1. HfO2/SiO2 (both amorphous) between (001)-oriented TiN electrodes with O added at an areal density of 1.7 nm⁻², O atom (bonded to 2 Si at 1.62 Å with an angle of 128°; 4.3 Å into the amorphous SiO2 from the electrode's outer plane) in a stack: PBEsol ΔSCF on r2SCAN geometries (remark: atoms' shifts narrowly missed their lab check; one small model of the interface; the oxide's binding energies are probably too high) Fermi-level-referenced O 1s binding energy (calibrated with one measured line) 532.45 eV
2. scission of CH3CH2CH* into CH3CH2C* and H* on the (011) face of PtSi terminated by Si (axes b < a < c): RPBE//rev-vdW-DF2 activation energy from the adsorbed reactant 1.59 eV
3. interstitial molecular H2 in amorphous InGaZnO4 quenched at 3 K/ps: r2SCAN (remark: a learned potential made the glass; not checked against measurements) scatter (one standard deviation) among sites beside voids of the lowest single-step reaction barrier from H2 to one H on a metal atom and an OH group in charge state 0 0.24 eV, std. dev. among sites neighboring voids of the lowest single-hop E_a for H2 migration (charge 0) 0.38 eV
4. gas-phase dissociative ionization e⁻ + SnCl4(NCMe) → SnCl3(NCMe) + Cl⁺ + 2 e⁻, NCMe: acetonitrile: r2SCAN-D4//ωB97X-D3(BJ) (remark: not checked against measurements) thermochemical threshold E_th(0 K) 16.40 eV